Calculated properties

## PbGe (P63mc), +1.5% biaxial strain in the (11-20) plane, other dimensions held
r2SCAN results
density of states N(E) averaged over approximately E_F ± 0.2 eV: 0.125 states/eV per atom
strain energy per atom: 3.893 meV atom⁻¹
average in-plane stress (tensile positive): 1.434 GPa

## YGa₃ (#221)
PBEsol results
density ρ: 6.642 g/cm3
average nearest-neighbour interatomic distance: 2.976 angstrom
length of lattice vector a: 4.208 angstrom
⟨d_NN⟩ (Y site, 12-fold coordination): 2.976 angstrom

## GeSi₃O₈ (#81)
rigid-ion Morse (force field) results
remark: doubtful
volume per atom: 17.9 A^3/atom

## CoNi₂Cu (#10), -0.8% [010] uniaxial strain
PBEsol results
length of lattice vector a: 4.312 angstrom
length of lattice vector b: 2.423 angstrom
lattice parameter c: 4.332 angstrom
density ρ: 9.418 g/cm3
average nearest-neighbour interatomic distance: 2.423 angstrom
minimum distance from Ni to its nearest neighbors: 2.423 angstrom

## LiMn₂O₃ (#15)
MACE-MPA-0 (machine-learned potential) results
remark: not the ground state
polycrystalline shear modulus in the Voigt-Reuss-Hill approximation: 50.23 GPa
isotropic Young's modulus in the Voigt–Reuss–Hill (VRH) scheme: 132.1 GPa
VRH Poisson's ratio: 0.315
v_L (polycrystal): 6.537 km/s
transverse wave speed c_T in a polycrystalline solid: 3.396 km/s
Debye temperature from elastic constants: 517.2 K

## aluminum nitride (AlN), (101̄0)-plane biaxial strain: +1.6%, cell clamped out of plane
MEAM (force field) results
strain energy per atom: 8.310 meV atom⁻¹
average in-plane stress (tensile positive): 7.678 GPa

## H2SeO4 (P212121)
r2SCAN+rVV10 results
CBM effective mass: 0.61 m0

## HgZnS₂ (#156), +1.6% strain along [0001], no Poisson relaxation
PBE results
remark: without LO-TO splitting
maximum zone-center phonon frequency (no LO-TO splitting): 296 1/cm

## MnFe₂PdNi₈ (#47)
WC results
density of states N(E) averaged over approximately E_F ± 0.4 eV: 0.779 states/eV per atom
spin polarization ratio near the Fermi energy: -37.58 %
maximum spin magnetic moment on a single atom: 3.338 Bohr magnetons

## Li4AgF5 (I4/mmm)
PBE results
CBM effective mass: 0.85 m0

## Mn₂Fe₃Ni₇ (#69), (001)-plane biaxial strain: +1%, cell clamped out of plane
MACE-MPA-0 (machine-learned potential) results
strain energy per atom: 3.101 meV atom⁻¹
average in-plane stress (tensile positive): 4.257 GPa

## Ti3AlN4 (C2/m)
WC results
density of states N(E) averaged over approximately E_F ± 0.2 eV: 0.394 states/eV per atom

## CaCu5-type GdCu₅, under biaxial strain of -1% in the (0001) plane
LDA+U results
total density of states (TDOS) at E_F: 0.559 states/eV per atom
spin polarization ratio near the Fermi energy: 18.57 %

## CoRuSi₂ (#99)
r2SCAN results
computed band gap: 0.00 eV

## BaCa₃O₄ (#12)
MACE-MPA-0 (machine-learned potential) results
volume per atom: 16.1 A^3/atom

## Si₅C₃ (#160), external pressure of 2 GPa
PBE+D3(BJ) results
density of states N(E) averaged over approximately E_F ± 0.2 eV: 0.289 states/eV per atom

## BST50 (BaSrTi₂O₆) (#225), +1.6% [001] uniaxial strain
PET-OMat-S (machine-learned potential) results
volume per atom: 12.8 A^3/atom

## Ba₂Pd₄PGe₃ (#99)
PET-OMat-S (machine-learned potential) results
incompressibility: 70 GPa

## Cs₂RbFeF₅ (#127)
PBE+U results
volume per atom: 23.8 A^3/atom

## tantalum (Ta) (#229)
PBE results
VRH Poisson's ratio: 0.353
v_L (polycrystal): 4.221 km/s
transverse wave speed c_T in a polycrystalline solid: 2.010 km/s
Debye temperature from elastic constants: 255.4 K
measured: Poisson's ratio 0.35 (annealed), longitudinal speed of sound 4159 m/s (293 K), transverse speed of sound 2036 m/s (293 K), Debye temperature 230 K (approximate value)

## Al₃PAs₂ (#44)
B3LYP results
computed band gap: 2.96 eV

## Si₂P₂O (#139)
PBE results
volume per atom: 19.4 A^3/atom

## WRu₂Co (#123), fixed TaRu₂Co cell
WC results
net magnetic moment μ: 0.00 μ_B/atom

## Cs₂Sn₂Br₃I₃ (#47), under biaxial strain of +0.75% in the (001) plane
PBE results
volume per atom: 46.3 A^3/atom